Calculated properties

| Compound | System | Method | Defect formation energy E_f (E_F at midgap, most favorable chemical potentials) [eV] | Interstitial formation energy at mid-gap (elemental reference) [eV] |
|---|---|---|---|---|
| beta-MgMoO4 | Li_i defect | the study of a defect (r2SCAN, against HSE06's band edges) | -0.09 | -2.56 |